Simulation summary

| Formula | Space group | System | Functional | Remark | Result |
|---|---|---|---|---|---|
| monoclinic HfO2 | - | C_O, charge +1, spin 1/2, on the O site with 3 Hf at a mean 2.08 Å, about C1 symmetry, nucleus: O with 3 Hf at 2.04 to 2.10 Å, 2.76 Å from the atom with the most spin | PBEsol on HSE06 geometries | the sign means little, as η is near 1 | quadrupole coupling eQVzz/h of ¹⁷O -0.66 MHz |
| α-quartz SiO2 | P3221 | N on O's site next to interstitial Cu, charge +2, spin 1, about C1 symmetry, nucleus: O with 2 Si at 1.64 to 1.66 Å, 2.52 Å from the atom with the most spin | r²SCAN on HSE06 geometries | - | quadrupole coupling eQVzz/h of ¹⁷O -4.25 MHz; net spin on the atom (in its Voronoi cell) 0.066 electrons |
| alpha-Al2O3 | No. 167 | F_O–V_Al center, charge 0, spin 1, about C1 symmetry, nucleus: O with 4 Al at 1.86 to 2.07 Å, 2.28 Å from the atom with the most spin | r²SCAN on HSE06 geometries | - | quadrupole coupling eQVzz/h of ¹⁷O 3.32 MHz; net spin on the atom (in its Voronoi cell) 0.147 electrons |